PBEsol on HSE06 geometries gives the complex formed by substitutional Ge and a single vacancy in silicon (Si) (charge -1, spin 3/2, about C3v symmetry, nucleus: Si with 4 Si at 2.36 to 2.37 Å, 3.94 Å from the atom with the most spin, mean of 6 alike) (remark: the ground state is unsure; the isotropic part lacks core polarization) an isotropic ²⁹Si hyperfine coupling a of -7.48 MHz and an axial ²⁹Si hyperfine coupling b (A∥ = a + 2b) of -1.28 MHz.